First-principles data

[DFT (r2SCAN)] SrPtAl4 (Pmma), (211) surface: WF = 3.85 eV
[DFT (r2SCAN)] trigonal La3Al8C8 (02-21) (P-3m1): WF = 2.39 eV
[DFT (r2SCAN)] Ca2IrSi3 (P6/mmm), (20-21) surface: WF = 3.89 eV
[DFT (r2SCAN)] rhombohedral YHfN2 (10-17) (R-3m): WF = 2.59 eV
[DFT (PBEsol)] tetragonal CoPt2Al2 (107) (I4/mmm), no spin: WF = 4.93 eV
[r2SCAN+rVV10] tetragonal In5Bi3O (110) (I4/mcm): WF = 4.03 eV
[DFT (r2SCAN)] orthorhombic Sm5NiBi2 (100) (Pbam), no spin: WF = 2.84 eV
[DFT (r2SCAN)] tetragonal CrNb4S4 (100) (I4/m): WF = 3.90 eV
[DFT (r2SCAN)] Re3Ir (P63/mmc), (10-13) surface: WF = 4.82 eV
[DFT (r2SCAN)] PtIn (P213), (110) surface: WF = 4.34 eV
[DFT (r2SCAN)] TaCo4Ga3 (Pmmn), (212) surface: WF = 4.63 eV
[DFT (r2SCAN)] L12 Ni3Pt (Pm-3m), (221) surface: WF = 4.67 eV
[r2SCAN+rVV10] tetragonal Rb3Zr8W44Bi8 (001) (P4/mmm): WF = 2.35 eV
[DFT (r2SCAN)] monoclinic RbCu2TaS4 (001) (C2/m): WF = 2.16 eV
[DFT (r2SCAN)] orthorhombic RhGeP (100) (Pmn2_1): WF = 4.74 eV
[DFT (r2SCAN)] tetragonal TiSi (112) (I4_1/amd): WF = 4.45 eV
[DFT (r2SCAN)] Rh5Ge3 (Pbam), (100) surface: WF = 4.51 eV
[DFT (r2SCAN)] orthorhombic UTaC2 (111) (Pnma): WF = 3.52 eV
[DFT (r2SCAN)] cubic ScNi3Cu2 (201) (P2_13): WF = 4.15 eV
[DFT (r2SCAN)] LaPt4In (F-43m), (110) surface: WF = 3.98 eV
[DFT (r2SCAN)] CaCu5-type ThFe5 (11-20): WF = 3.71 eV
[DFT-LDA] monoclinic Hf4HgCd2TlN2 (001) (C2/m): WF = 4.65 eV
[DFT (PBEsol)] tetragonal Ni4CdGa3Bi (001) (P4/nmm), no spin: WF = 3.94 eV
[DFT (r2SCAN)] tetragonal ScW2Mo (001) (P4/nmm): WF = 2.93 eV